| Formula | Symmetry | System | Functional | Remark | Result |
|---|---|---|---|---|---|
| HfO2 | Pca21 | Si on Hf's site, net spin 0 μB at charge 0 and 1 μB at charge -1, in a metastable form at charge 0 | DD-r2SCAN | such values missed their lab check | optical ionization energy (vertical) for electron detrapping from charge -1 3.81 eV; vertical optical emission energy, defect to valence band, charge -1 before capture 3.06 eV |
| bixbyite diindium trioxide | - | Sn_{In}–V_{O}, In site with 6 O ligands, mean bond length 2.19 Å, net spin moment 0 μB when the charge is +3 and 1 μB when it is +2 | DD-r2SCAN | one charge is never the lowest (negative U); the pair isn't bound at some charges; such values missed their lab check | optical ionization energy (vertical) for electron detrapping from charge +2 1.56 eV |